{"formula": "O diffusion along the (21-31) twin boundary in hcp Ru", "xc": "RPBE", "remark": "the same calculation in r2SCAN missed its lab check", "segregation energy from its most stable site in bulk Ru (negative if bound) [eV]": -1.95}